| Compound | System | Method | Number of gauche bonds in the tails [per cell] | Mean number of bonds to the surface [per molecule] | Mean bond length from the molecule's O to the surface's Cu [Å] |
|---|---|---|---|---|---|
| clean copper (100) surface | ordered monolayer of the carboxylic acid C12H24O2 (R-COOH → RCOO* + ½ H2, R = undecyl), packing density 4.51 molecules/nm², 2 per supercell | rev-vdW-DF2 | 0 | 2.5 | 2.03 |